Computed values

crystal & case & method & remark & result \\
\hline
formation of CH$_3$CH(CH$_3$)O* and H* from CH$_3$CH(CH$_3$)OH* on the Rh(111) slab with EtCp preadsorbed at a surface density of 1.9 nm⁻² & A = 1.57 nm² & r²SCAN+rVV10//rev-vdW-DF2 & the same calculation in rev-vdW-DF2 missed its lab check on clean surfaces' barriers; the slab's lower magnetic state isn't used & activation barrier from the adsorbed reactant 0.65 eV \\
the reaction RuO4* → RuO3* + O* on Al/Ru-terminated RuAl(110) & - & rev-vdW-DF2 & this method missed its lab check; it probably has a faster way to split; further bonds break past the saddle & activation barrier from the adsorbed reactant 0.34 eV; energy of the transition state relative to the gas-phase reactant -6.02 eV \\
surface reaction AlH(CH$_3$)$_2$Cl* → AlH(CH$_3$)Cl* + CH$_3$* on θ-phase CuAl$_2$(101) (Al/Cu termination) & - & r²SCAN+rVV10//rev-vdW-DF2 & the same calculation in rev-vdW-DF2 missed its lab check; a bond is so stretched that an adsorbate may be little more than its pieces; the barrier may be far too high, as the path may not begin at the reactant's lowest pose & activation barrier from the adsorbed reactant 1.06 eV \\
the reaction N2O* → NO* + N* on Mo(110) precovered with 2.3 acac per nm² & 1.75 nm² cell, acac: acetylacetonate & rev-vdW-DF2 & this method missed its lab check on clean surfaces' barriers; the layer rearranges into a higher form than its reference, and a lower one may exist; an adsorbed state may be short-lived; it may split as it lands; the layer has a lower arrangement that the search missed; the barrier may be too high, as the path starts above the reactants' lowest state & activation barrier from the adsorbed reactant 0.77 eV \\
the reaction Al(C2H5)2(Cp)* → Al(C2H5)(Cp)* + C2H5* on Al/Sc-terminated Al3Sc(111) & - & r²SCAN+rVV10//rev-vdW-DF2 & the same calculation in rev-vdW-DF2 missed its lab check; an adsorbate's ring lies on the surface, and has nearly left its metal & activation barrier from the adsorbed reactant 0.50 eV \\
Hf(NH$_2$)I$_3$(a) → HfI$_3$(a) + NH$_2$(a), HfN(100), Hf/N termination & - & rev-vdW-DF2 & this method missed its lab check & activation barrier from the adsorbed reactant 1.43 eV \\
the reaction MoO(OH)Br2* → MoO2Br2* + H* on Si-terminated Mo5Si3(110) & - & rev-vdW-DF2 & this method missed its lab check; the barrier may be too low, as DFT didn't follow the whole path & activation barrier from the adsorbed reactant 1.32 eV \\
surface step CpIr(cod)* → CpIr(cyclo[CCH$_2$CH$_2$CHCHCH$_2$CH$_2$CH])* + H* on the Ir(100) surface & cod: 1,5-cyclooctadiene & r²SCAN+rVV10//rev-vdW-DF2 & the same calculation in rev-vdW-DF2 missed its lab check & activation barrier from the adsorbed reactant 0.84 eV; energy of the transition state relative to the gas-phase reactant -1.37 eV \\
decomposition of surface-bound CH$_3$CH(CH$_3$)OH to surface-bound CH$_3$C(CH$_3$)OH and hydrogen adatom on Pt(111) & - & optB88-vdW//rev-vdW-DF2 & the same calculation in rev-vdW-DF2 missed its lab check; further bonds break past the saddle & activation barrier from the adsorbed reactant 0.54 eV; energy of the transition state relative to the gas-phase reactant -0.27 eV \\
reaction Al(acac)(CH3)* → Al(acac)* + CH3* on Al-terminated Ni2Al3(10-11) & acac: acetylacetonate & RPBE//rev-vdW-DF2 & only an estimate, as no saddle converged & activation barrier from the adsorbed reactant 1.19 eV \\
reaction Ni(CH2CHCH2)(Cp)* → Ni(CH2CCH2)(Cp)* + H* on Si-terminated NiSi2(111) precovered with 5.2 I per nm² & A = 1.15 nm² & RPBE//rev-vdW-DF2 & the reactant is unbound in this method, so this means little & activation barrier from the adsorbed reactant 1.39 eV \\
dissociation of adsorbed Si$_2$Cl$_6$ into SiCl$_2$SiCl$_3$* and Cl* on Si-terminated CoSi$_2$(111) bearing 1.3 ⁱPr-amd per nm² & 1.49 nm² cell, iPr-amd: N,N'-diisopropylacetamidinate & optB88-vdW//rev-vdW-DF2 & the same calculation in rev-vdW-DF2 missed its lab check on clean surfaces' barriers & activation barrier from the adsorbed reactant 0.61 eV; energy of the transition state relative to the gas-phase reactant -0.14 eV \\